According to TASK, BeMgCd$_2$Te$_4$ (space group P$\bar{4}$2m, tetragonal) has a computed band gap of 2.8 eV.